compound & method & remark & reaction energy (electronic) [eV] & ΔrG at 200 °C, pi = 1 bar for every gas [eV] & ΔrG at 300 °C, pi = 1 bar for every gas [eV] & ΔrG at 400 °C, pi = 1 bar for every gas [eV] \\
\hline
NbBr5(g) + 13/2 SiH2I2(g) → NbSi2(s) + 5/4 SiBr4(g) + 13/4 SiI4(g) + 13/2 H2(g) & RPBE//rev-vdW-DF2 & this method missed its lab check, putting depositions too far uphill & -1.04 & -2.29 & -2.50 & -2.73 \\